Simulation summary

* tetragonal CuHfSc2 (P4/mmm, No. 123), -1% uniaxial strain along [001]: HSE06 hybrid DFT wavenumber of the lowest-lying optical phonon at the Brillouin zone centre (negative if imaginary) 59.33 cm^-1
* monoclinic Rb4HCl2Br (P2/m, No. 10), -1% uniaxial strain along [100]: DFT (PBEsol) wavenumber of the lowest-lying optical phonon at the Brillouin zone centre (negative if imaginary) 35.87 cm^-1
* tetragonal Ga2CuLiSe4 (I-42m, No. 121), +1% uniaxial strain along [100], other dimensions held: HSE06 hybrid DFT wavenumber of the lowest-lying optical phonon at the Brillouin zone centre (negative if imaginary) 72.52 cm^-1
* cubic Cu4AgZr (F-43m, No. 216): DFT (PBEsol) wavenumber of the lowest-lying optical phonon at the Brillouin zone centre (negative if imaginary) 116.4 cm^-1
* tetragonal ordered Ta0.5Nb0.5W3 (P4/mmm, No. 123): DFT (PBEsol) wavenumber of the lowest-lying optical phonon at the Brillouin zone centre (negative if imaginary) 130.3 cm^-1, phonon-limited in-plane resistivity ρab at 300 K 4.954 μΩ·cm, phonon resistivity ρph parallel to c at T = 300 K 4.826 μΩ·cm, electron-phonon interaction constant lambda 0.215, 300 K electron mean free path 20.14 nm
* Sr3CaF8 (I4/mmm): HSE06 hybrid DFT wavenumber of the lowest-lying optical phonon at the Brillouin zone centre (negative if imaginary) 110.2 cm^-1
* monoclinic NbSe2Br2 (C2/m, No. 12): PET-OMAD-S+D3(BJ) (machine-learned potential) (remark: doubtful: it relaxed to a cell whose proportions differ from the given one's by over 8%) wavenumber of the lowest-lying optical phonon at the Brillouin zone centre (negative if imaginary) 71.09 cm^-1
* RhPdO2 (R-3m), -1% uniaxial strain along [11-20]: DFT (PBEsol) wavenumber of the lowest-lying optical phonon at the Brillouin zone centre (negative if imaginary) 144.6 cm^-1
* W (P6/mmm): r2SCAN meta-GGA wavenumber of the lowest-lying optical phonon at the Brillouin zone centre (negative if imaginary) -228.5 cm^-1
* tetragonal AlPt2ScCa (I-4m2, No. 119): PET-OMAD-S (machine-learned potential) wavenumber of the lowest-lying optical phonon at the Brillouin zone centre (negative if imaginary) 88.38 cm^-1
* trigonal Al2Zn2MgBa (P-3m1, No. 164): DFT (PBEsol) wavenumber of the lowest-lying optical phonon at the Brillouin zone centre (negative if imaginary) 70.96 cm^-1, phonon-limited in-plane resistivity ρab at 300 K 26.43 μΩ·cm, phonon resistivity ρph parallel to c at T = 300 K 42.94 μΩ·cm, electron-phonon interaction constant lambda 0.496, 300 K electron mean free path 6.387 nm
* hexagonal AuAgLi6O2 (P-6m2, No. 187): SevenNet-0 (machine-learned potential) wavenumber of the lowest-lying optical phonon at the Brillouin zone centre (negative if imaginary) -64.71 cm^-1
* cubic Lu3CdN (Pm-3m, No. 221): MACE-MPA-0 (machine-learned potential) wavenumber of the lowest-lying optical phonon at the Brillouin zone centre (negative if imaginary) 72.66 cm^-1
* tetragonal ordered Cs2Te0.5Se0.5 (P4/mmm, No. 123): vdW-DF3-opt2 wavenumber of the lowest-lying optical phonon at the Brillouin zone centre (negative if imaginary) 37.11 cm^-1
* rhombohedral CsIF6 (cesium hexafluoroiodate(V)) (R-3, No. 148), -1% biaxial strain in the (10-10) plane: r2SCAN meta-GGA wavenumber of the lowest-lying optical phonon at the Brillouin zone centre (negative if imaginary) -80.36 cm^-1, direction-averaged optical dielectric constant 2.360, n∞ (orientational average) 1.536
* MgInZr8Ag2 (I4/mmm): DFT (PBEsol) (remark: doubtful: it relaxed to a cell whose proportions differ from the given one's by over 8%) wavenumber of the lowest-lying optical phonon at the Brillouin zone centre (negative if imaginary) 63.97 cm^-1